DFT-PBEsol gives the band of the bend of OH bonded to Si (mixed with the Si-O stretch of OH bonded to Si; one mode per cell) at the reacting site before the step O-H* + O-Hf(NEtMe)3* → (O)2Hf(NEtMe)2* + HNEtMe (earlier: Hf(NEtMe)4 binds at O-H and loses NEtMe as HNEtMe) on a-SiO2 terminated by OH at an areal density of 4.1 nm⁻² (lateral cell size 1.5 nm²) (remark: not checked against measurements; one small patch, and a learned potential made the glass; rough, from few k-points) an infrared intensity (per cell, summed over both in-plane directions) of 3.5 km/mol. r2SCAN-D4/SMD//B3LYP-D4 gives the aqueous Sn(OH)-OSnOH + HF + H3O⁺ reaction (Sn–O cleavage, SnO cluster model) (3 extra explicit H2O, [preassociated etchant] = 1 M, via initial coordination of the entering group to the metal) (remark: this method missed its lab check; no saddle was found, so a constrained structure stands in for it; includes the metal's uptake of water; the metal may hold too few waters; forms with a further bridge, which can be much lower, were left out) a Gibbs energy of the second transition state relative to the separated reactants (Sn-O breaks, 25 °C) of -122.7 kJ/mol. DFT-HSE06 gives Pt_Ta in LiNbO3-type LiTaO3 (remark: a further charge may be stable) a lowest stable charge of -3 e. LAK on r2SCAN geometries gives an O atom (bonded to 1 In, 1 Ga and 2 Zn; to 1 In, 1 Ga and 1 Zn without the defect; 2.94 Å from the defect) at an O vacancy with one H 2.2 Å away (charge -1; as H on metal; the missing O was bonded to 2 In and 2 Ga; the metals nearest to the vacant site are In at 1.5 Å, Zn at 1.7 Å, In at 2.3 Å, Ga at 2.8 Å and Ga at 3.7 Å) in amorphous 4:2:3 indium-gallium-zinc oxide (remark: such values missed their lab check; a learned potential made the glass; metals trap two of the electrons, and in HSE06 such forms are almost never as stable as charge +1) a quadrupole coupling C_Q of ¹⁷O of 3.10 MHz.